- Ti3Ni2Si [Fd-3m, No. 227]: PBEsol, with faces that a learned potential relaxed and DFT didn't formation energy of a 5 nm nanoparticle from MLIP-relaxed slabs (no DFT relaxation) -0.353 eV/atom
- KLi2Sr4Si2Cl3 [R-3m]: HSEsol, with faces that a learned potential relaxed and DFT didn't formation energy of a 5 nm nanoparticle from MLIP-relaxed slabs (no DFT relaxation) -1.145 eV/atom
- RbZr8Cl8 [R-3m, No. 166]: r2SCAN+rVV10, with faces that a learned potential relaxed and DFT didn't formation energy of a 5 nm nanoparticle from MLIP-relaxed slabs (no DFT relaxation) -1.407 eV/atom
- CsTi2Nb4Sb6 [C2/m]: r2SCAN+rVV10, with faces that a learned potential relaxed and DFT didn't formation energy of a 5 nm nanoparticle from MLIP-relaxed slabs (no DFT relaxation) -0.261 eV/atom
- LiGe4Se [P-3m1, No. 164]: r2SCAN+rVV10, with faces that a learned potential relaxed and DFT didn't formation energy of a 5 nm nanoparticle from MLIP-relaxed slabs (no DFT relaxation) -0.250 eV/atom
- ZnGa2GeAs4 [I-42m, No. 121]: r2SCAN, with faces that a learned potential relaxed and DFT didn't formation energy of a 5 nm nanoparticle from MLIP-relaxed slabs (no DFT relaxation) -0.178 eV/atom
- KCu2GeSe4 [I-42m, No. 121]: r2SCAN+rVV10, with faces that a learned potential relaxed and DFT didn't formation energy of a 5 nm nanoparticle from MLIP-relaxed slabs (no DFT relaxation) -0.412 eV/atom
- α-PbO2-type tin(IV) oxide: r2SCAN, with faces that a learned potential relaxed and DFT didn't formation energy of a 5 nm nanoparticle from MLIP-relaxed slabs (no DFT relaxation) -1.681 eV/atom
- hexagonal InGaO3 [P63/mmc]: PBEsol, with faces that a learned potential relaxed and DFT didn't formation energy of a 5 nm nanoparticle from MLIP-relaxed slabs (no DFT relaxation) -1.653 eV/atom
- NaRuO3 [R-3]: r2SCAN, with faces that a learned potential relaxed and DFT didn't formation energy of a 5 nm nanoparticle from MLIP-relaxed slabs (no DFT relaxation) -1.351 eV/atom
- La4O [P3m1], face: (0 0 1): r2SCAN, with faces that a learned potential relaxed and DFT didn't formation energy of a 5 nm nanoparticle from MLIP-relaxed slabs (no DFT relaxation) -0.974 eV/atom
- 2H-barium nickel trioxide: r2SCAN+U, with faces that a learned potential relaxed and DFT didn't formation energy of a 5 nm nanoparticle from MLIP-relaxed slabs (no DFT relaxation) -1.758 eV/atom